Calculated properties

Crystal	Symmetry	System	Method	Remark	Result
4H-SiC(0001) with each surface Si atom singly terminated by hydrogen	-	band of the symmetric N-C stretch of CH3 bonded to N (mixed with the rock of CH3 bonded to N; 3 modes per cell) at the reacting site after the step Si-H* + Hf(NMe2)4 → Si-Hf(NMe2)3* + HNMe2, simulation cell of 1.0 nm²	r2SCAN+rVV10	the product may have lower forms	min. harmonic freq. in the band 963 cm^-1; position of the band's highest-lying mode in the harmonic approximation 985 cm^-1; harmonic wavenumber for polarization perpendicular to the surface 985 cm^-1; infrared absorption wavenumber (harmonic approx., in-plane field) 963 cm^-1
bixbyite In₂O₃	Ia3̄	Co substituting for In, on In bonded to 6 O at 2.18 Å on average, magnetization 1 μB per cell at charge +1 and 2 μB per cell at charge 0, not the lowest-energy form at charge 0	HSE06 + one-dimensional multiphonon theory	a lower electronic state was found; from an extrapolated curve; other routes probably dominate; depends on where the coupling is taken; such values missed their lab check badly, and real capture can be far faster	σn (direct multiphonon, 300 K, q = +1) 5.3e-15 cm²; σn (direct multiphonon, 150 K, q = +1) 8.5e-15 cm²; σn (direct multiphonon, 450 K, q = +1) 4.1e-15 cm²; nonradiative electron capture coefficient at room temperature, direct multiphonon emission, for a center initially in charge state +1 1.3e-07 cm³/s; activation energy of the electron capture cross-section near 300 K, charge state +1 -0.02 eV
monoclinic HfO2	P21/c	Ta on Hf's site next to Y on Hf's site, charge +1, spin 1/2, about C1 symmetry, nucleus: O with 3 Hf at 2.03 to 2.15 Å, 2.76 Å from the atom with the most spin	PBEsol on HSE06 geometries	-	a_iso(¹⁷O) -5.73 MHz; ¹⁷O anisotropic HFCC A_aniso (A∥ = A_iso + 2A_aniso) -12.7 MHz; ¹⁷O quadrupole coupling constant -1.23 MHz; Voronoi spin population of the atom 0.081 electrons
gas-phase reaction MoF₅ + CH₃OH → Mo(CH₃O)F₄ + HF	-	-	transition-state theory with Eckart tunneling on ωB97M-V//ωB97X-D3(BJ)	this method missed its lab check on rates; overstated, as the saddle lies below the reactants	base-10 logarithm of the high-pressure-limit probability of reaction per collision at 100 °C -2.8; base-10 logarithm of the high-pressure-limit probability of reaction per collision at 200 °C -3.3; base-10 logarithm of the high-pressure-limit probability of reaction per collision at 300 °C -3.6; base-10 logarithm of the high-pressure-limit probability of reaction per collision at 400 °C -3.8
C on Ga's site with added H near the interface of Al2O3 on GaN(0001)	-	1.3 Å inside GaN from interface 1, Al₂O₃/GaN on the (0001) Ga face	HSE06 hybrid DFT	one site in one model; the passivant doesn't stay bonded at the defect; its depth differs with its charge; not checked against measurements	energy change upon passivation, with atoms supplied by or released as H₂ molecules and the Fermi energy at the center of the GaN bandgap (negative when exothermic) -1.04 eV
C-type Y₂O₃	-	N substituting for O complexed with a missing O atom, charge 0, C1 symmetry, atom: the defect's N, with 4 Y as neighbours	r2SCAN meta-GGA	-	maximum eigenvalue of the atom's 3×3 on-site Hessian block (all other atoms frozen) 17.8 eV/Å²; on-site force constant along the intermediate principal axis (all other atoms fixed) 10.9 eV/Å²; minimum principal value of the onsite force-constant tensor Φii (all other atoms clamped) 10.4 eV/Å²
amorphous In-Zn oxide (In:Zn = 5:1)	-	O atom (bonded to 4 In; 2.75 Å from the defect) at an O vacancy (charge +2; the missing O was bonded to 2 In and 1 Zn; nearest metals Zn at 2.3 Å, In at 2.5 Å, In at 2.9 Å, Zn at 3.2 Å and In at 3.2 Å)	HSE06 on r2SCAN geometries	such values missed their lab check; a learned potential made the glass	C_Q(¹⁷O) 3.78 MHz
cubic Mo₃Si	Pm3̄n	S interstitial defect, a further low-energy site, S surrounded by 1 Si and 4 Mo, offset 1.33 Å from the closest undisplaced Si position	PBEsol on rescaled r2SCAN geometries	not checked against measurements	energy relative to r2SCAN's most stable site (S next to 1 Si and 4 Mo, host Si displaced off the lattice sites), without zero-point energy 0.01 eV
hydroxylated α-cristobalite SiO₂(101) (single silanols, 4.9 OH/nm²)	-	band of the torsion of OH bonded to Si (mixed with the bend of SiH bonded to two N and O; the lower in wavenumber of 2 such; one mode per cell) at the reacting site after the step Hf-O-H* + SiH(NMe2)3 → Hf-O-SiH(NMe2)2* + HNMe2 (earlier: HfCl4 binds at O-H and loses Cl as HCl, then H2O replaces the grafted group's Cl with OH, releasing HCl (three times)), simulation cell of 1.6 nm²	GGA-PBEsol	not checked against measurements; the product may have lower forms	infrared intensity I⊥ (per cell, field perpendicular to the surface plane) 7.0 km/mol
hexagonal TaSi₂	P6₂22	carbon trapped by the silicon vacancy, C coordinated by 5 Si and 5 Ta, vacancy formation energy included, C referenced to diamond and removed Si to elemental Si	RPBE on rescaled r2SCAN geometries	not checked against measurements	heat of solution without zero-point correction 3.27 eV
clean (010) face of orthorhombic NiSi (Pnma, shortest axis b)	-	C atom (bonded to H and 2 C; one of 2 alike) of intact adsorbed RuCp2, adsorption density 0.89 nm⁻²	RPBE ΔSCF on r2SCAN+rVV10 geometries	its lab check passed, but had no case like this; the thin slab distorts; the surface is metastable, as it has a lower form; partly dissociated, with a bond stretched by over 18%	C 1s binding energy (referenced to the Fermi level, calibrated to one measured line) 284.16 eV
decomposition of adsorbed Rh(CH₂CHCH₂)(CO)₂ to adsorbed Rh(CH₂CHCH₂)(CO) and adsorbed CO on Rh(111) with 7.9 preadsorbed O atoms per nm²	-	A = 1.01 nm²	r2SCAN+rVV10//rev-vdW-DF2	the same calculation in rev-vdW-DF2 missed its lab check on clean surfaces' barriers; the saddle has no imaginary mode on a rigid slab; the layer rearranges into a higher form than its reference, and a lower one may exist; the search may have missed a lower arrangement of the layer; the slab's lower magnetic state isn't used	transition-state energy referenced to the vapour-phase reactant -2.06 eV; change in transition-state energy from the clean surface, with both energies relative to the gas 1.48 eV
GaN:Ca,Hf (16.7 and 16.7 cat%, respectively), layered hexagonal structure with the layers fixed flat	-	epitaxially strained to the (0001) plane of the wurtzite phase at 0% biaxial strain, single Ga₃₂Ca₈Hf₈N₄₈ SQS	HSE06 on r2SCAN+rVV10 geometries	not checked against measurements	valence band offset (this phase's VBM minus the wurtzite film's, aligned on the anions) 0.01 eV; energy of the lowest unoccupied state measured from the wurtzite film's, with the anions as the common reference 0.26 eV
non-crystalline Ga₂O₃	-	O atom (neighbours Ga at 1.87 Å (which has 4 O), Ga at 1.91 Å (3 O), Ga at 1.95 Å (5 O); 3.55 Å from the defect) at an O vacancy (charge 0; the missing O was bonded to 4 Ga; nearest metals Ga at 2.0 Å, Ga at 2.1 Å, Ga at 2.3 Å, Ga at 2.3 Å and Ga at 3.1 Å), spectral broadening 1 eV, measured ZnO peak used as the energy calibration standard	r2SCAN with half a core hole	not checked against measurements; a learned potential made the glass	oxygen K-edge photoabsorption cross section at peak 1 of 2 1.30 Mb; cross section at the 2nd of 2 maxima in the O K-edge NEXAFS 0.94 Mb
bare TiSi₂ (001) substrate (C54 phase)	-	surface Si atom (bonded to 2 Si and 3 Ti, and to S of the adsorbate; 0.1 Å below the adsorbate-free surface's top heavy atom) beside reacted SF4 (split into S (on Si and Ti), 3 × F (on Ti) and F (on Si and Ti)), adsorption density 0.64 nm⁻²	r2SCAN ΔSCF on r2SCAN+rVV10 geometries	its lab check passed, but had no case like this; the thin slab distorts; the surface is metastable, as it has a lower form; other products may be lower	Si 2p3/2 binding energy (referenced to the Fermi level, calibrated to one measured line) 99.65 eV; Si 2p3/2 chemical shift referenced to the substrate's own Si 2p3/2 line 0.68 eV; initial-state component of the Si 2p3/2 binding energy shift with respect to the substrate line 0.70 eV; final-state contribution to the Si 2p3/2 core-level shift relative to the substrate peak -0.02 eV
trigonal W₂C	P3̄1m	interstitial Ge (Geᵢ) diffusion	optB86b-vdW on r2SCAN geometries	not checked against measurements	barrier to migration parallel to the (001) plane 0.85 eV; 3D migration barrier 2.39 eV; solution energy at the highest saddle point, relative to bulk Ge 5.78 eV
argutite (GeO₂)	-	Mn substituting for Ge, μ_tot(q = 0) = 3 μB, μ_tot(q = -1) = 4 μB	HSE06 hybrid DFT	a lower electronic state was found; such values missed their lab check	reorganization energy in charge state 0, from the optimized geometry of charge state -1 1.11 eV; Huang–Rhys factor S for relaxation in charge state 0 from the geometry of charge state -1 16; energy of the effective phonon mode at charge 0, 1D configuration coordinate for the 0/-1 transition 66 meV; reorganization energy in charge state -1, from the optimized geometry of charge state 0 1.19 eV; Huang–Rhys factor S for relaxation in charge state -1 from the geometry of charge state 0 17; energy of the effective phonon mode at charge -1, 1D configuration coordinate for the 0/-1 transition 66 meV
tetragonal P42/nmc Hf₀.₅Zr₀.₅O₂ with Mg substituting 6.25% of the cation sites and charge-compensating vacancies on 3.12% of the O sites	-	on a (111) polar-phase template at -2% epitaxial strain, in its own energetically favored orientation, one Hf₁₅Zr₁₅Mg₂O₆₂ quasirandom configuration	r2SCAN+rVV10	the tetragonal cell is distorted, and is tetragonal only on average	average Bader charge per Mg atom 1.77 e; average Bader charge per Hf atom 2.72 e; average Bader charge per Zr atom 2.69 e; average Bader charge per O atom -1.37 e
reaction N₂H₄* + Br* → NH₂NH* + HBr* on Mo(321) precovered with 6.3 Br per nm²	-	A = 1.11 nm²	r2SCAN+rVV10//rev-vdW-DF2	the same calculation in rev-vdW-DF2 missed its lab check on clean surfaces' barriers; the layer rearranges into a higher form than its reference, and a lower one may exist; it binds differently on the clean surface	change in transition-state energy from the clean surface, with both energies relative to the gas 1.08 eV
Al(iPr-amd)Cl adsorbed on Al/Cu-terminated θ-CuAl2(101)	-	iPr-amd: N,N'-diisopropylacetamidinate	RPBE//rev-vdW-DF2	the same calculation in rev-vdW-DF2 missed its lab check	formation energy referenced to solid Al and gas-phase CH₄, NH₃, HCl and H₂ 6.58 eV
reaction Rh(CH2CHCH2)(CO)2* → Rh(CH2CHCH2)(CO)* + CO* on Si-terminated MnP-type RhSi(011) (axes b < a < c) precovered with 12.6 H per nm²	-	A = 1.58 nm²	harmonic transition-state theory on RPBE//rev-vdW-DF2	the surface itself rearranges; the layer rearranges into a higher form than its reference, and a lower one may exist; no saddle was found on the path; may be too fast, as any rise to the separated fragments isn't counted	base-10 logarithm of the reaction probability per incident gas molecule at 300 °C, if not blocked by the layer -20.7
the gas-phase dissociation InCl2(NC4H8) → InCl(NC4H8) + Cl	-	ligand: pyrrolidino	CCSD(T)//ωB97X-D3(BJ)	not checked against measurements	D_0 3.68 eV
As-vacancy defect near the interface of pseudomorphically strained Al₀.₂₅Ga₀.₇₅As on GaAs(001)	-	3.5 Å from the interface 1 plane, in GaAs, coordinated to 4 Ga	HSE06 hybrid DFT	one site in one model; a metastable level; this method missed its lab check	vertical charge transition level above the GaAs VBM (charge +1 → 0) 1.15 eV; Franck-Condon shift in the final state of the +1 → 0 charge transition 0.40 eV; vertical charge transition level above the GaAs VBM (charge 0 → +1) 0.37 eV; Franck-Condon shift in the final state of the 0 → +1 charge transition 0.38 eV; mass-weighted displacement ΔQ between charge states +1 and 0 6.4 amu^½ Å
Si dangling bond (backed by three C) with added OH near the interface of nitrided SiO2 on the polar faces of 4H-SiC	-	Si-face 4H-SiC(0001)/nitrided SiO₂ interface 1, 0.7 Å on the 4H-SiC side	HSE06 hybrid DFT	one site in one model; shallow levels aren't counted; a lower structure may be missing; its depth differs with its charge	charge state stable throughout the bandgap of 4H-SiC 0.00 e